DFT results

At the r²SCAN level, tetragonal Hf2VPtN (space group P4/mmm, no. 123) shows an atomic volume of 15.2 Å3/atom.
According to HSE06, monoclinic Ba2InF8 (space group C2/m, no. 12) has a theoretical minimum direct band gap of 1.93 eV.